* Ba2CdWO6 (I4/m), at 2 GPa: SevenNet-l3i5 (machine-learned potential) softest optical mode frequency at q = 0 (negative if unstable) 21.43 cm^-1